Calculated properties

Mo(110) surface with a 1/2 ML (2×1) oxygen overlayer in threefold sites, O atom (bonded to C, and to 2 Mo of the surface) of intact adsorbed CF3COOH, 0.89 nm⁻² coverage | r2SCAN+rVV10 (remark: at best metastable, as a reacted form is lower) | O-C bond distance: 1.25 Å | length of the shortest bond from oxygen to surface molybdenum: 2.26 Å | d_max(O–Mo) to the surface: 2.28 Å | height h above the top non-H atom of the adsorbate-free slab: 0.7 Å
(101) face of alpha-cristobalite SiO₂ carrying 4.9 hydroxyls per square nanometre as single silanols, O atom (in C4H9Cl2HfO; bonded to C and Hf; accepting an H bond from O) of the adsorbed product of the step O-HfCl3* + tBuOH → O-HfCl2(OtBu)* + HCl (earlier: HfCl4 binds at O-H and loses Cl as HCl), 0.61 nm⁻² coverage | r2SCAN+rVV10 (remark: the product may have lower forms) | O-C bond distance: 1.45 Å | O-Hf bond distance: 1.93 Å | hydrogen-bond distance to the H of the donor O–H group: 1.76 Å | height h above the top non-H atom of the adsorbate-free slab: 1.3 Å